compound, symmetry, theory, result
Mo2Co3Ir3, Pm, r2SCAN, mean Mo Bader volume 12.2 Å^3; mean Co Bader volume 10.5 Å^3; mean Ir Bader volume 16.5 Å^3
Na2Mg2(C2O4)3·2H2O, P2_1/c, r2SCAN+rVV10, mean Na Bader volume 8.5 Å^3; mean Mg Bader volume 4.6 Å^3; mean H Bader volume 1.7 Å^3; mean C Bader volume 5.1 Å^3; mean O Bader volume 16.7 Å^3
pyrochlore Mn2Sc2O7, -, r2SCAN+U, mean Mn Bader volume 6.6 Å^3; mean Sc Bader volume 8.5 Å^3; mean O Bader volume 11.4 Å^3
high-temperature GeSe2, -, r2SCAN+rVV10, mean Ge Bader volume 15.2 Å^3; mean Se Bader volume 36.0 Å^3
Ti-Zn-In compound Ti6ZnIn, P4/mmm, r2SCAN, mean Ti Bader volume 14.7 Å^3; mean Zn Bader volume 21.8 Å^3; mean In Bader volume 26.8 Å^3
La3Ga3Ge2 (lanthanum gallium germanide), Cmcm, r2SCAN, mean La Bader volume 24.8 Å^3; mean Ga Bader volume 23.9 Å^3; mean Ge Bader volume 26.5 Å^3
Zr-V-Au compound Zr5VAu2, P-4m2, r2SCAN, mean Zr Bader volume 17.2 Å^3; mean V Bader volume 16.7 Å^3; mean Au Bader volume 28.7 Å^3
Ge1 Pd1 Te3, C2/m, r2SCAN+rVV10, mean Pd Bader volume 22.9 Å^3; mean Ge Bader volume 20.2 Å^3; mean Te Bader volume 36.0 Å^3
CuGaRhO4, P4122, r2SCAN+U, mean Cu Bader volume 11.3 Å^3; mean Ga Bader volume 6.9 Å^3; mean Rh Bader volume 11.4 Å^3; mean O Bader volume 11.0 Å^3
Ag3Zn7Ga2, P2/m, r2SCAN, mean Ag Bader volume 18.4 Å^3; mean Zn Bader volume 14.5 Å^3; mean Ga Bader volume 17.8 Å^3
Ti-Zn-In compound TiZn2In, P4/mmm, r2SCAN, mean Ti Bader volume 11.9 Å^3; mean Zn Bader volume 16.6 Å^3; mean In Bader volume 20.8 Å^3
CeNiScSe3 (cerium nickel scandium selenide), Cmcm, r2SCAN, mean Ce Bader volume 20.6 Å^3; mean Ni Bader volume 13.6 Å^3; mean Sc Bader volume 10.8 Å^3; mean Se Bader volume 27.0 Å^3
Ca-Sc-Ni compound CaSc2Ni9, R-3m, r2SCAN, mean Ca Bader volume 11.9 Å^3; mean Sc Bader volume 10.7 Å^3; mean Ni Bader volume 14.0 Å^3
RbTlPtF6 (rubidium thallium platinum fluoride), P312, r2SCAN, mean Rb Bader volume 28.5 Å^3; mean Tl Bader volume 31.8 Å^3; mean Pt Bader volume 12.4 Å^3; mean F Bader volume 16.8 Å^3
Li2ZrF6 (lithium zirconium fluoride), C2/c, r2SCAN, mean Li Bader volume 2.9 Å^3; mean Zr Bader volume 9.5 Å^3; mean F Bader volume 12.7 Å^3
Ti-Cr-Sn compound Ti6CrSn2, P-62m, r2SCAN, mean Ti Bader volume 13.5 Å^3; mean Cr Bader volume 22.0 Å^3; mean Sn Bader volume 29.4 Å^3
TlCaCdBr5 (thallium calcium cadmium bromide), C2/c, r2SCAN+rVV10, mean Tl Bader volume 33.9 Å^3; mean Ca Bader volume 13.8 Å^3; mean Cd Bader volume 21.2 Å^3; mean Br Bader volume 40.8 Å^3
Mn-Co-Ru compound Mn4Co3Ru, Pmmm, r2SCAN, mean Mn Bader volume 10.5 Å^3; mean Co Bader volume 12.6 Å^3; mean Ru Bader volume 16.2 Å^3
Ba2(C2HO4)2(C2O4)·2H2O, P21/c, r2SCAN+rVV10, mean Ba Bader volume 24.1 Å^3; mean H Bader volume 1.6 Å^3; mean C Bader volume 5.3 Å^3; mean O Bader volume 16.8 Å^3
MgCoRuGe (magnesium cobalt ruthenium germanide), F-43m, r2SCAN, mean Mg Bader volume 4.7 Å^3; mean Co Bader volume 13.7 Å^3; mean Ru Bader volume 19.3 Å^3; mean Ge Bader volume 14.7 Å^3
Hf6WZn5, Cmmm, r2SCAN, mean Hf Bader volume 15.9 Å^3; mean W Bader volume 24.9 Å^3; mean Zn Bader volume 18.8 Å^3
Co3CuN, Pm-3m, r2SCAN, mean Co Bader volume 10.4 Å^3; mean Cu Bader volume 12.6 Å^3; mean N Bader volume 7.8 Å^3
Na3As, P63cm, r2SCAN, mean Na Bader volume 11.6 Å^3; mean As Bader volume 63.8 Å^3
La2GaGe3 (lanthanum gallium germanide), Fmmm, r2SCAN, mean La Bader volume 23.7 Å^3; mean Ga Bader volume 21.5 Å^3; mean Ge Bader volume 24.7 Å^3